When a MgCd4S3Te2(100) slab [I-4m2] (4.3 Å thick) is calculated with r²SCAN+D3(BJ)-ATM, the valence band maximum below the vacuum level is 5.67 eV.

We ran r²SCAN+D3(BJ)+SOC on a neutral Y-on-Sb antisite in YGa2Sb [P4/mmm] (32-atom cell) and found that its DOS within ~0.4 eV of E_F is 0.411 states/eV per atom.

When an Au3CuIn(100) slab [Pmmn] (8.3 Å thick) is calculated with r2SCAN, the mean nearest-neighbour distance is 2.659 Å, the height difference between the highest and lowest nuclei in the film is 6.351 Å and the minimum atomic pair distance r_min is 2.506 Å.

When Pt-site vanadium in L12 PtCu3 (1 of 8 replaced) is calculated with r2SCAN, the lattice constant a is 3.684 Å, the average distance from the impurity site to the 12 nearest atoms is 2.597 Å and the ΔV_atom/V_atom is 0.045 %.

When a RuCoNi2(11-20) slab [P-6m2] (3.8 Å thick) is calculated with BEEF-vdW, the vacuum work function is 4.70 eV.

We ran r2SCAN on Ti-site In (In_Ti) in Ba2ZrTiO6 [Fm-3m] (1 of 4 replaced) and found that its substitutional energy is 7.15 eV.

When Bi substituting for Mg in Mg2Cd3Se2Te3 [I-4m2] (1 in 6) is calculated with TM, the total spin magnetic moment of the cell is 0.947 μB and the maximum site-projected spin moment is 0.290 μB.

We ran PBEsol on a HfCoAs(001) slab [Pnma] (10.7 Å thick) and found that its DOS within ~0.2 eV of E_F is 0.610 states/eV per atom.

When OsAlO4 [P2_1/c] is calculated with r2SCAN, the net magnetization is 0.17 μ_B/atom.

We ran r²SCAN+D3(BJ)-ATM on C-site Br (Br_C) in wurtzite silicon carbide (1 of 36 replaced) and found that its substitutional energy is 8.77 eV.

When S-site I (I_S) (site 3 of 3) in Hf2PtS6 [P-3m1] (1 of 24 replaced) is calculated with rVV10, the theoretical largest eigenvalue gap in the neighborhood of the Fermi level is 0.579 eV and the theoretical energy of the lowest unoccupied state relative to the highest occupied state is 0.000 eV.

We ran MACE-MPA-0 (machine-learned potential) on V5MoFe2 [I4/mmm] and found that its bulk modulus K is 222 GPa.